Computed values

linnaeite (cobalt(II,III) sulfide), phosphorus in an interstitial position; r2SCAN (remark: with one Co atom pushed out of its site); ΔV on adding one P atom: 8.9 Å3
ZnBeGe2N4 (No. 82), phosphorus in an interstitial position; r2SCAN (remark: with one N atom pushed out of its site); ΔV on adding one P atom: 25.1 Å3
TaRu3 (P-6m2), interstitial P; r2SCAN; ΔV on adding one P atom: 17.8 Å3; change in total magnetic moment of the cell on adding one P atom: 0.00 μ_B
Mn3C2 (No. 167), phosphorus in an interstitial position; r2SCAN (remark: with one C atom pushed out of its site); ΔV on adding one P atom: 11.9 Å3
Sc3C4 (No. 128), phosphorus in an interstitial position; r2SCAN; ΔV on adding one P atom: 19.2 Å3; change in total magnetic moment of the cell on adding one P atom: 0.00 μ_B
Y3Zn7Ga4 (No. 12), phosphorus in an interstitial position; r2SCAN; ΔV on adding one P atom: 24.4 Å3; change in total magnetic moment of the cell on adding one P atom: 0.00 μ_B
MnNi4 (No. 87), phosphorus in an interstitial position; r2SCAN; ΔV on adding one P atom: 17.4 Å3; change in total magnetic moment of the cell on adding one P atom: -1.22 μ_B